Simulation summary

crystal & space group & system & method & result \\
\hline
CaZrTa2O8 & C2 & -1.5% (100) biaxial strain & DFT (PBEsol) & strain energy 6.207 meV/atom; mean in-plane stress σ∥ (positive = tensile) -5.523 GPa \\
GaB3As2Sb2 & P3m1 & +1.6% strain along [0001], no Poisson relaxation & SevenNet-l3i5 (machine-learned potential) & strain energy 2.626 meV/atom; longitudinal stress in uniaxial tension (+) or compression (−) 2.889 GPa \\